DFT results

[r²SCAN + SOC + Boltzmann transport with a constant mean free path] ScAu4 [I4/m], r2SCAN-relaxed structure (remark: not checked against measurements): transverse Lorentz-force magnetoresistance Δρ/ρ (mean over three axes, B × MFP = 100 T nm) = 0.92 %, transverse Lorentz-force magnetoresistance Δρ/ρ (mean over three axes, B × MFP = 1000 T nm) = 28 %, longitudinal orbital MR (three-axis average, field × mean free path = 100 T nm) = 0.54 %, longitudinal orbital MR (three-axis average, field × mean free path = 1000 T nm) = 16 %
[PBEsol + Boltzmann transport with a constant mean free path] rhombohedral B13C2, r2SCAN-relaxed structure (remark: not checked against measurements): transverse Lorentz-force magnetoresistance Δρ/ρ (mean over three axes, B × MFP = 100 T nm) = 0.76 %, transverse Lorentz-force magnetoresistance Δρ/ρ (mean over three axes, B × MFP = 1000 T nm) = 28 %, longitudinal orbital MR (three-axis average, field × mean free path = 100 T nm) = 0.46 %, longitudinal orbital MR (three-axis average, field × mean free path = 1000 T nm) = 17 %
[r²SCAN + SOC + Boltzmann transport with a constant mean free path] CaAuBi [P63mc], r2SCAN structure (remark: not checked against measurements; without dispersion, so weakly bound layers or chains may lie too far apart; its Fermi surface is small, so slight doping could change this greatly): transverse Lorentz-force magnetoresistance Δρ/ρ (mean over three axes, B × MFP = 100 T nm) = 6.2 %, transverse Lorentz-force magnetoresistance Δρ/ρ (mean over three axes, B × MFP = 1000 T nm) = 170 %, longitudinal orbital MR (three-axis average, field × mean free path = 100 T nm) = 2.0 %, longitudinal orbital MR (three-axis average, field × mean free path = 1000 T nm) = 23 %
[HSE06 + Boltzmann transport with a constant mean free path] Ti3Rh5 [Pbam], r2SCAN structure, axes c < a < b (remark: not checked against measurements): transverse Lorentz-force magnetoresistance Δρ/ρ (mean over three axes, B × MFP = 100 T nm) = 2.1 %, transverse Lorentz-force magnetoresistance Δρ/ρ (mean over three axes, B × MFP = 1000 T nm) = 43 %, longitudinal orbital MR (three-axis average, field × mean free path = 100 T nm) = 0.89 %, longitudinal orbital MR (three-axis average, field × mean free path = 1000 T nm) = 15 %